rVV10 predicts that Si3Te4 [R-3m] (on the lattice of Ge3Te4) (remark: doubtful) has a DOS near E_F (about ±0.2 eV) of 0.628 states/eV per atom.

DFT-r2SCAN gives intermetallic Ta6CuSn [Pm-3] a ρ_calc of 14.95 g cm⁻³, an average nearest-neighbor distance of 2.651 Å, a lattice constant a of 5.203 Å and an avg. NN distance at the Cu site (12 neighbors) of 2.900 Å.

MACE-MPA-0 (machine-learned potential) gives intermetallic Ta5Mo [P4/mmm] a V/N of 17.8 A^3/atom.

DFT-r2SCAN gives copper mercury tin sulfide (Cu2HgSnS4) [I-42m] (biaxial ε_∥ = +0.75%, (001) plane) a lowest optical-branch frequency at the BZ center (negative for an imaginary mode) of 44.49 cm⁻¹.